Calculated properties

## ZnGaInO<sub>4</sub> in P2/m, Os replacing Ga (OsGa), Ga and Zn ordered in rows, charge +3, spin 1, about Cs symmetry, nucleus: Zn with 4 O at 1.91 to 2.10 Å, 3.32 Å from the atom with the most spin, mean of 2 alike
DD-PBE0 on HSE06 geometries results
remark: the isotropic part lacks core polarization
a<sub>iso</sub>(⁶⁷Zn): 2.55 MHz
axial hyperfine parameter b(⁶⁷Zn) (where A∥ = a + 2b): 0.30 MHz

## wurtzite ZnO, N–vacancy complex (NO–VZn), charge -2, spin 1/2, about Cs symmetry, nucleus: Zn with 1 N at 1.91 Å and 3 O at 1.96 to 2.03 Å, 1.91 Å from the atom with the most spin
PBEsol on HSE06 geometries results
remark: the isotropic part lacks core polarization
a<sub>iso</sub>(⁶⁷Zn): -29.3 MHz
axial hyperfine parameter b(⁶⁷Zn) (where A∥ = a + 2b): 3.73 MHz